Simulation summary

Calculations on In3PS3 (space group Cmc21) with TASK yield a calculated excess of the least direct gap over the band gap in TASK of 0.00 eV. Calculations on BaCu2GeS4 (space group P3121) with TASK yield a calculated excess of the least direct gap over the band gap in TASK of 0.12 eV. With TASK, we obtain for wolframite-type MgWO4 a calculated excess of the least direct gap over the band gap in TASK of 0.07 eV. Calculations on BaMg5As4 (space group P-3m1) with TASK yield a calculated excess of the least direct gap over the band gap in TASK of 0.72 eV. With TASK, we obtain for CdZn4O5 (space group I-4m2) a calculated excess of the least direct gap over the band gap in TASK of 0.00 eV. With TASK, we obtain for LiHgPO4 (space group P-421m) a calculated excess of the least direct gap over the band gap in TASK of 0.65 eV. With TASK, we obtain for sulvanite-type Cu3VSe4 a calculated excess of the least direct gap over the band gap in TASK of 0.31 eV. With TASK, we obtain for AgOF (space group P21/c) a calculated excess of the least direct gap over the band gap in TASK of 0.00 eV. With TASK, we obtain for Tm2MgSe4 (space group Fd-3m) (remark: 4f levels left out) a calculated excess of the least direct gap over the band gap in TASK of 0.00 eV. Calculations on KSbB2O6 (space group Cc) with TASK yield a calculated excess of the least direct gap over the band gap in TASK of 0.22 eV. Calculations on Ca2MgAs2 (space group Cmc21) with TASK yield a calculated excess of the least direct gap over the band gap in TASK of 0.22 eV. Calculations on NbO2F (space group Cc) with TASK yield a calculated excess of the least direct gap over the band gap in TASK of 0.00 eV. With TASK, we obtain for garnet-type Na3Ga3Te2O12 a calculated excess of the least direct gap over the band gap in TASK of 0.00 eV. Calculations on Cu2B2Te3Se (space group C2) with TASK yield a calculated excess of the least direct gap over the band gap in TASK of 0.06 eV. Calculations on LaCuSe2 (space group P21/c) with TASK yield a calculated excess of the least direct gap over the band gap in TASK of 0.00 eV. With TASK, we obtain for Cu2InAlSeS3 (space group P1) a calculated excess of the least direct gap over the band gap in TASK of 0.00 eV. Calculations on alpha-Ga4GeO8 (space group C2/m) with TASK yield a calculated excess of the least direct gap over the band gap in TASK of 0.01 eV. Calculations on GaAlN2 (space group P3m1) with TASK yield a calculated excess of the least direct gap over the band gap in TASK of 0.00 eV. With TASK, we obtain for Zn2Te3O8 (space group C2/c) a calculated excess of the least direct gap over the band gap in TASK of 0.04 eV. Calculations on Sr3Al2O6 (space group I4/mmm) with TASK yield a calculated excess of the least direct gap over the band gap in TASK of 0.00 eV. With TASK, we obtain for ZnCo2S4 (space group Fd-3m) a calculated excess of the least direct gap over the band gap in TASK of 0.14 eV. With TASK, we obtain for Ti2SnO6 (space group P42/mnm) a calculated excess of the least direct gap over the band gap in TASK of 0.00 eV. With TASK, we obtain for monoclinic Li2TiO3 a calculated excess of the least direct gap over the band gap in TASK of 0.18 eV. Calculations on BaNd2ZnO5 (space group I4/mcm) with TASK (remark: 4f levels left out) yield a calculated excess of the least direct gap over the band gap in TASK of 0.28 eV.